HSE gives Hf2PtPd (P4/mmm) (remark: doubtful: it includes the strain energy of another functional's geometry) a formation energy of -0.90 eV per atom. HSE gives HfZnAl2 (P4/mmm) a computed band gap of 0.00 eV. SevenNet-l3i5 (machine-learned potential) gives BaZrPb2O6 (P4mm) (remark: doubtful: it relaxed to a cell whose proportions differ from the given one's by over 8%) a volume of 16.7 Å³ per atom. GGA-PBEsol predicts that ScTiAl4 (F-43m) (on the lattice of ScHfAl4) has a density of states within about 0.2 eV of the Fermi level of 0.509 states/eV per atom. GGA-PBEsol gives HgSnAsSb (R3m) a formation energy of 0.04 eV per atom. HSE06+D3(BJ) gives Sn2S3Te (P-3m1) ((0001) biaxial strain, ε = +1%) a computed smallest direct gap of 1.292 eV, an energy relative to the unstrained cell of 2.076 meV/atom and a mean in-plane stress, positive in tension of 1.360 GPa. GGA-PBEsol predicts that MgAs2 (I4122) has an elastic constant C33 of 85.70 GPa, an elastic constant C44 of 22.49 GPa, a highest zone-centre vibration of the computed cell of 295.9 cm⁻¹ and a Poisson's ratio (Hill average) of 0.324. r2SCAN+rVV10 gives SnZr3STe7 (P3m1) a lowest optical phonon at the zone centre (negative if imaginary) of 13.92 cm⁻¹. GGA-PBEsol predicts that Ca2Ga3Al (Cm) has a lowest optical phonon at the zone centre (negative if imaginary) of 100.7 cm⁻¹, an electron-phonon coupling constant λ of 0.331 and an electrons' mean free path at 300 K of 8.939 nm. DFT-LDA gives Sn2GeSe3 (P3m1) an elastic constant C44 of 31.95 GPa, a Poisson's ratio (Hill average) of 0.273, a longitudinal speed of sound in a polycrystal of 3.705 km/s, a transverse speed of sound in a polycrystal of 2.070 km/s and an elastic Debye temperature of 237.0 K. GGA-PBEsol gives Ba2PbGeO6 (P21) a bulk modulus of 56 GPa. r²SCAN gives Sc2GaAlN4 (P2/m) (uniaxially strained by +2% along [100]) a longest distance from Sc to its first shell of neighbours of 2.271 Å and a mean transverse strain of -0.445 %.